Calculated properties

Task: estimate the r2SCAN+rVV10 result for a Zr atom (bonded to 4 N, and to 2 O of the surface) of intact adsorbed Zr(NMe2)4 on amorphous SiO2 bearing 4.1 OH groups per square nanometer (θ = 0.69 nm⁻²) (remark: one small patch, and a learned potential made the glass; the surface is metastable, as it has a lower form; at best metastable, as a reacted form is lower).
Answer: shortest bond length Zr-N 2.04 Å, longest bond length Zr-N 2.32 Å, shortest bond length Zr-O (to the surface) 2.51 Å, longest bond length Zr-O (to the surface) 2.62 Å and height above the adsorbate-free surface's top heavy atom 0.8 Å

Task: estimate the r2SCAN+rVV10 result for a Zr atom (in C9H17N2O3Zr; bonded to 2 N and 3 C, and to 2 O of the surface) of the adsorbed product of the step O-Zr(C5H5)(NMe2)2* + O3 → O-Zr(NMe2)2(C5H5O3)* (earlier: ZrCp(NMe2)3 binds at O-H and loses NMe2 as HNMe2) on ZrO2(-111) (monoclinic, hydroxylated, bridging OH at 4.5 nm⁻²) (θ = 0.75 nm⁻²) (remark: the product may have lower forms).
Answer: shortest bond length Zr-N 2.23 Å, longest bond length Zr-N 2.27 Å, shortest bond length Zr-C 2.50 Å, longest bond length Zr-C 2.61 Å, shortest bond length Zr-O (to the surface) 1.89 Å and longest bond length Zr-O (to the surface) 2.17 Å